{"compound": "A15 V3Au", "space_group": "Pm-3n", "system": "+1.6% equibiaxial strain in (110)", "method": "mBEEF", "density of states within about 0.2 eV of the Fermi level [states/eV per atom]": 1.615, "energy relative to the unstrained cell [meV/atom]": 0.897, "mean in-plane stress, positive in tension [GPa]": 3.154}
{"compound": "cubic Zn7P", "space_group": "Fm-3m", "system": "cell parameters taken from Cu7P", "method": "HSE", "density of states within about 0.2 eV of the Fermi level [states/eV per atom]": 0.237}